HSE06 run on T2-Al2C2Mg (space group P-3m1, no. 164), under biaxial strain of -0.8% in the (11-20) plane finished: calculated smallest direct gap = 3.841 eV
B3LYP run on Ta3SeI7 (space group P63mc), at 2 GPa finished: calculated smallest direct gap = 1.720 eV
PBE0@PBE run on 14H-silicon carbide, under biaxial strain of +3% in the (0001) plane finished: calculated smallest direct gap = 4.542 eV [expt.: unstrained SiC (cubic, F-43m): smallest direct gap 6.0 eV (300 K)]
HSE06 run on SnO2 (stannic oxide) (space group P6222, no. 180) finished: calculated smallest direct gap = 3.770 eV [expt.: SnO2 (rutile, P42/mnm): band gap 3.5 eV]